## RhBa3C3N3 in P63/m, +1.6% uniaxial strain along [11-20]
GGA-PBEsol results
hole effective mass mh* harmonically averaged over directions: 1.342 m0
energy relative to the unstrained structure: 0.943 meV atom⁻¹
uniaxial normal stress (compression negative): 1.016 GPa